Computed values

amorphous InGaZnO4 (cooled at 3 K/ps), Ga atom (bonded to 4 O; 2.98 Å from the defect) at an O vacancy holding one H (charge -1; as H on metal; the missing O was bonded to 2 In, 1 Ga and 1 Zn; nearest metals In at 1.3 Å, In at 2.1 Å, Ga at 2.3 Å, Zn at 2.7 Å and Ga at 3.4 Å); r2SCAN meta-GGA (remark: not checked against measurements; a learned potential made the glass; metals trap two of the electrons, and in HSE06 such forms are almost never as stable as charge +1; without the cell's charged background, about 0.2 eV higher per unit of positive charge; with the core hole its sign may differ); Ga 1s XPS binding energy shift (initial-state approximation) referenced to the mean of all Ga sites in the defect-free film: -0.11 eV; Ga 1s BE shift (initial state only, same atom, defective minus pristine): -0.20 eV
amorphous Ga2O3, Ga atom (bonded to 4 O; to 5 O without the defect; 2.38 Å from the defect) at an O vacancy holding two H (charge +2; as one H on metal and a hydroxyl; the missing O was bonded to 3 Ga; nearest metals Ga at 1.8 Å, Ga at 1.9 Å, Ga at 2.4 Å, Ga at 3.1 Å and Ga at 3.5 Å); r2SCAN meta-GGA (remark: not checked against measurements; a learned potential made the glass; without the cell's charged background, about 0.2 eV higher per unit of positive charge; with the core hole its sign may differ); Ga 1s XPS binding energy shift (initial-state approximation) referenced to the mean of all Ga sites in the defect-free film: 1.04 eV; Ga 1s BE shift (initial state only, same atom, defective minus pristine): 0.85 eV